Calculated properties

We ran r2SCAN+rVV10 on trigonal F6 La1 Li1 Sr1 in P3 and found that its shear modulus is 33 GPa and its Young's modulus is 85 GPa.
We ran r2SCAN+rVV10 on monoclinic Br5 C1 La3 in C2/c and found that its shear modulus is 20 GPa and its Young's modulus is 51 GPa.
When tetragonal Cd1 Cs2 Ge1 Te4 in I-42m is calculated with r2SCAN, the shear modulus is 8 GPa and the Young's modulus is 21 GPa.
We ran r2SCAN on Re3C in P-3m1 and found that its shear modulus is 243 GPa and its Young's modulus is 610 GPa.
We ran r2SCAN on monoclinic Na2PbO3 (sodium metaplumbate) in C2/c and found that its shear modulus is 55.7 GPa and its Young's modulus is 137 GPa.
When Li2GeO3 in C2/m is calculated with r2SCAN, the shear modulus is 89.5 GPa and the Young's modulus is 217 GPa.
When rhombohedral C1 Cr3 Zn1 in R-3m is calculated with r2SCAN, the shear modulus is 97 GPa and the Young's modulus is 237 GPa.
When tetragonal Au1 Ga2 Te4 in I4/m is calculated with r2SCAN, the shear modulus is 15 GPa and the Young's modulus is 38 GPa.